| compound | space group | system | method | remark | result |
|---|---|---|---|---|---|
| Ag2GaSe4Sn | I-4, no. 82 | neutral Ag vacancy defect (site 2 of 2), periodic cell with 40 atoms | DFT (r2SCAN) | - | mean density of states in a window of roughly ±0.4 eV centred on EF 0.197 states/eV per atom |
| RhTi2 | I4/mmm, no. 139 | substitutional In impurity at the Rh site, doped with 20% indium | DFT-PBEsol | - | mean density of states in a window of roughly ±0.4 eV centred on EF 0.703 states/eV per atom |
| Zr2Si | I4/mcm | Nb substituting for Si, 1 in 8 | MS1 | - | mean density of states in a window of roughly ±0.4 eV centred on EF 0.713 states/eV per atom |
| Ba4O10Ru3 | Cmce, no. 64 | substitutional Cl impurity at the O site (site 1 of 4), substituted fraction x = 1/20 | r2SCAN+D3(BJ) | - | mean density of states in a window of roughly ±0.4 eV centred on EF 0.341 states/eV per atom; spin polarization near the Fermi level -46.42 %; total magnetic moment per cell 6.988 μ_B; largest atomic spin magnetic moment 1.072 μ_B |
| La6Al2O | Fm-3m | - | HSE12 | - | mean density of states in a window of roughly ±0.4 eV centred on EF 0.658 states/eV per atom |
| LaP2Pd4 | P42/mnm, no. 136 | substitutional C impurity at the P site, substituted fraction x = 1/8 | DFT-PBEsol | - | mean density of states in a window of roughly ±0.4 eV centred on EF 0.576 states/eV per atom |
| CoNiSi | Pnma, no. 62 | substitutional Mg impurity at the Co site, substituted fraction x = 1/8 | hybrid DFT (HSE06) | - | mean density of states in a window of roughly ±0.4 eV centred on EF 0.384 states/eV per atom |
| Hf3Ni2Si4 | C2/m | As substituting for Si (3-fold site), 1 in 12 | DFT-PBEsol | - | mean density of states in a window of roughly ±0.4 eV centred on EF 0.380 states/eV per atom |
| Al2Ni2PtRu | P4mm, no. 99 | neutral Pt-on-Al antisite defect (8-fold site), periodic cell with 24 atoms | hybrid DFT (HSE06) | - | mean density of states in a window of roughly ±0.4 eV centred on EF 0.540 states/eV per atom |
| Ca2Cu4Ge3Zn | P-4m2, no. 115 | - | DFT (r2SCAN) | - | mean density of states in a window of roughly ±0.4 eV centred on EF 0.373 states/eV per atom |
| CrPt12Sn3 | P4/mmm | Ni substituting for Pt (site 2 of 5), 1 in 24 | DFT (r2SCAN) | - | mean density of states in a window of roughly ±0.4 eV centred on EF 0.661 states/eV per atom; spin polarization near the Fermi level 31.63 %; total magnetic moment per cell 6.647 μ_B; largest atomic spin magnetic moment 3.314 μ_B |
| Fe3AlSi2 | P4/mmm | Co substituting for Fe (next to 4 Al, 6 Fe and 4 Si), 1 in 12 | rMS-RPBEl | - | mean density of states in a window of roughly ±0.4 eV centred on EF 0.380 states/eV per atom |
| CNiPtY2 | P4/mmm, no. 123 | - | DFT (LDA) | - | mean density of states in a window of roughly ±0.4 eV centred on EF 0.494 states/eV per atom |
| Ag3La3Zn8 | C2/m, no. 12 | neutral Ag vacancy defect (next to 4 Ag and 4 Zn), periodic cell with 28 atoms | DFT (r2SCAN) | - | mean density of states in a window of roughly ±0.4 eV centred on EF 0.564 states/eV per atom |
| Ag2F5 | P-1, no. 2 | substitutional Hg impurity at the Ag site (site 3 of 4), substituted fraction x = 1/8 | DFT (LDA) | - | mean density of states in a window of roughly ±0.4 eV centred on EF 0.279 states/eV per atom |
| S4TaZr | P2/m, no. 10 | neutral S vacancy defect (next to 1 Ta and 2 Zr), periodic cell with 24 atoms | rVV10 | - | mean density of states in a window of roughly ±0.4 eV centred on EF 0.468 states/eV per atom |
| TaTi3V6W2 | R3m | - | vdW-DF2 | - | mean density of states in a window of roughly ±0.4 eV centred on EF 1.512 states/eV per atom |
| C3Si7 | I-4m2, no. 119 | neutral Si vacancy defect (site 3 of 4), periodic cell with 50 atoms | DFT (LDA) | - | mean density of states in a window of roughly ±0.4 eV centred on EF 0.086 states/eV per atom |
| Nb2BGe | P63/mmc | neutral Nb vacancy, 32-atom cell | DFT (r2SCAN) | - | mean density of states in a window of roughly ±0.4 eV centred on EF 0.434 states/eV per atom |
| Ge8ScY3 | C222, no. 21 | - | hybrid DFT (HSE06) | - | mean density of states in a window of roughly ±0.4 eV centred on EF 0.317 states/eV per atom; energy of mixing ΔE_mix (reference states: YGe2 and ScGe2, both in space group I41/amd) 12.83 meV atom⁻¹ |
| C6Mo3Si2Ti | P3m1, no. 156 | - | optB88-vdW | - | mean density of states in a window of roughly ±0.4 eV centred on EF 0.439 states/eV per atom |
| Ca2GaGe4Pd3 | P-4m2, no. 115 | - | DFT (r2SCAN) | - | mean density of states in a window of roughly ±0.4 eV centred on EF 0.365 states/eV per atom |
| G-phase Al12Mn | - | substitutional W impurity at the Mn site, substituted fraction x = 1/4 | rev-vdW-DF2 | - | mean density of states in a window of roughly ±0.4 eV centred on EF 0.310 states/eV per atom |
| TiTa2Si2 | P4/mbm | Al substituting for Si, 1 in 12 | hybrid DFT (HSE06) | - | mean density of states in a window of roughly ±0.4 eV centred on EF 0.215 states/eV per atom |
| GaGe3Te4Y8 | R-3m, no. 166 | - | HISS | - | mean density of states in a window of roughly ±0.4 eV centred on EF 0.285 states/eV per atom |
| HfS2Se2Ti | P2/m, no. 10 | substitutional Sb impurity at the Ti site, substituted fraction x = 1/4 | r2SCAN+rVV10 | - | mean density of states in a window of roughly ±0.4 eV centred on EF 0.204 states/eV per atom |
| CuPt2 | P3m1, no. 156 | neutral Cu vacancy defect (next to 5 Cu and 7 Pt), periodic cell with 36 atoms | r2SCAN+SOC | - | mean density of states in a window of roughly ±0.4 eV centred on EF 0.775 states/eV per atom |
| Se4TiZr | P2/m, no. 10 | - | HISS | - | mean density of states in a window of roughly ±0.4 eV centred on EF 0.017 states/eV per atom |
| Ag3In4Sn | P3m1, no. 156 | substitutional Pb impurity at the In site (next to 3 Ag and 9 In), substituted fraction x = 1/16 | HSE12 | doubtful | mean density of states in a window of roughly ±0.4 eV centred on EF 0.317 states/eV per atom |
| AlNTi2 MAX phase | - | substitutional Ag impurity at the Al site, doped with 12.5% silver | DFT (LDA) | - | mean density of states in a window of roughly ±0.4 eV centred on EF 0.478 states/eV per atom |
| Al9Mo2Ni | P1, no. 1 | - | DFT (r2SCAN) | - | mean density of states in a window of roughly ±0.4 eV centred on EF 0.439 states/eV per atom |
| Pd2CuIn | P4/mmm | - | HISS | - | mean density of states in a window of roughly ±0.4 eV centred on EF 0.193 states/eV per atom |